Simulation summary

According to DFT (PBEsol), tetragonal PtCaGe (I41md) has a resistivity at 300 K of a square wire 8 nm wide of 102.1 μΩ cm.
At the DFT (PBEsol) level, Sr2Ga2S (R-3m) shows a resistivity at 300 K of a square wire 8 nm wide of 62.6 μΩ cm.
According to DFT (PBEsol), hexagonal AuBaSi (P-6m2) has a resistivity at 300 K of a square wire 8 nm wide of 40.8 μΩ cm.
According to DFT (PBEsol), tetragonal Bi3ScLa2Te2 (I4/mmm) has a resistivity at 300 K of a square wire 8 nm wide of 37.6 μΩ cm.
According to DFT (PBEsol), orthorhombic VScB4 (Immm) has a resistivity at 300 K of a square wire 8 nm wide of 33.2 μΩ cm.
At the DFT (PBEsol) level, tetragonal Zn2PtNi (I4/mmm) shows a resistivity at 300 K of a square wire 8 nm wide of 10.7 μΩ cm.
At the DFT (PBEsol) level, ThPtGa (P-62m) shows a resistivity at 300 K of a square wire 8 nm wide of 51.7 μΩ cm.
At the DFT (PBEsol) level, KCu2Si (R-3m) shows a resistivity at 300 K of a square wire 8 nm wide of 17.6 μΩ cm.
At the DFT (PBEsol) level, BaRhIrP2 (I-4m2) shows a resistivity at 300 K of a square wire 8 nm wide of 46.8 μΩ cm.
According to DFT (PBEsol), tetragonal SnZr2Sb3 (P-4m2) has a resistivity at 300 K of a square wire 8 nm wide of 52.9 μΩ cm.
According to DFT (PBEsol), cubic InAc3N (Pm-3m) has a resistivity at 300 K of a square wire 8 nm wide of 51.0 μΩ cm.
According to DFT (PBEsol), V2AlC MAX phase (P63/mmc) has a resistivity at 300 K of a square wire 8 nm wide of 21.2 μΩ cm.
At the DFT (PBEsol) level, cubic GaNiSi (F-43m) shows a resistivity at 300 K of a square wire 8 nm wide of 15.4 μΩ cm.
At the DFT (PBEsol) level, NaRu2P2 (I4/mmm) shows a resistivity at 300 K of a square wire 8 nm wide of 42.4 μΩ cm.
According to DFT (PBEsol), δ-TiH2 (Fm-3m) has a resistivity at 300 K of a square wire 8 nm wide of 81.5 μΩ cm and a product of density and phonon-limited resistivity at 300 K of 268.4 μΩ cm g/cm³.
At the DFT (PBEsol) level, BaPdBi (P63/mmc) shows a resistivity at 300 K of a square wire 8 nm wide of 64.2 μΩ cm.